chalcopyrite InGaP2 (I-42d) | DFT (r2SCAN) | hydrogenic donor binding energy 9.6 meV | effective donor Bohr radius aD 61.4 angstrom | total (electronic + ionic) dielectric constant ε0 for screening of a point charge 12.2
NaLu2CuSe4 (P2/m, No. 10) | r²SCAN+rVV10 | hydrogenic donor binding energy 43.5 meV | effective donor Bohr radius aD 12.7 angstrom | total (electronic + ionic) dielectric constant ε0 for screening of a point charge 13.1